Crystal	Space group	System	Method	Mean N–Hf distance (defect N to 4 Hf neighbours) [angstrom]	Total spin magnetic moment [Bohr magnetons]
monoclinic hafnia	P21/c, no. 14	N dopant on an O site, net charge -1, oxygen site of coordination number 4, defect symmetry C1	r²SCAN	2.136	0